DFT results

PBE+D3(BJ) run on demicheleite-(Cl) (BiClS) in Pnma finished: longest S–neighbour distance in the first coordination sphere = 2.715 Å
rev-vdW-DF2 run on I3S2SbSn2 in Cmcm, +1% (010) biaxial strain finished: longest S–neighbour distance in the first coordination sphere = 2.843 Å, strain perpendicular to the (010) plane = -0.823 %
PBEsol run on InAuS3 in Cc, +0.75% biaxial strain in the (001) plane finished: longest S–neighbour distance in the first coordination sphere = 2.640 Å, strain perpendicular to the (001) plane = -0.237 %
LDA run on Ti2SeS in Pmm2 finished: longest S–neighbour distance in the first coordination sphere = 2.463 Å
r²SCAN+D3(BJ) run on ordered GaSe0.625S0.375 in Cm, -1.2% (100) biaxial strain finished: longest S–neighbour distance in the first coordination sphere = 2.339 Å, strain perpendicular to the (100) plane = 0.816 %
rev-vdW-DF2 run on orthorhombic GeS in Pnma, +2% biaxial strain in the (100) plane finished: longest S–neighbour distance in the first coordination sphere = 2.473 Å, strain perpendicular to the (100) plane = -0.950 %
PBEsol run on ordered Mg0.625Cd0.375S in P222 finished: longest S–neighbour distance in the first coordination sphere = 2.524 Å
r²SCAN+rVV10 run on ordered Sn0.5Ge0.5S0.5Se0.5 in Pm, +1.5% (001) biaxial strain finished: longest S–neighbour distance in the first coordination sphere = 2.643 Å, strain perpendicular to the (001) plane = -0.872 %
PBE run on BiInS2Te in Imm2, at a pressure of 2 GPa finished: longest S–neighbour distance in the first coordination sphere = 2.644 Å, relative change in volume ΔV/V_0 = -21.95 %
r²SCAN+rVV10 run on ordered GeS0.25Te0.75 in Pm, +4.5% (010) biaxial strain finished: longest S–neighbour distance in the first coordination sphere = 2.525 Å, strain perpendicular to the (010) plane = -1.815 %
PBE+D3(BJ) run on Mo4S5Se3 in Pm, -2.4% biaxial strain in the (001) plane finished: longest S–neighbour distance in the first coordination sphere = 2.391 Å, strain perpendicular to the (001) plane = 0.935 %
PBE+D3(BJ) run on HS2Sc in Cmc21, +0.5% (010) biaxial strain finished: longest S–neighbour distance in the first coordination sphere = 2.605 Å, strain perpendicular to the (010) plane = -0.574 %